Formula, Case, Functional, Remark, Result
ZB GaAs, "Cu substitutional on Ga neighboring a B substitutional on Ga, net charge 0 e", r2SCAN meta-GGA, the ground state's spin is unsure, net atomic charge from Bader analysis for one Ga atom 5.9 Å from the center of the defect 0.66 e
fluorinated β-phase Ga2O3(010) with terminal and bridging F densities of 2.9 and 8.7 per nm², "surface Ga atom (bonded to 3 F and 3 O; 1.5 Å below the adsorbate-free surface's top heavy atom) beside reacted HfCl4 (split into Cl3Hf (on F and Ga) and Cl (on Ga)), θ = 0.73 nm⁻²", r²SCAN on r²SCAN+rVV10 geometries, "the surface is metastable, as it has a lower form; other products may be lower", "ground-state partial charge on Ga from Bader analysis 2.08 e; Bader charge on core-ionised Ga, counting the hole's positive charge 2.52 e"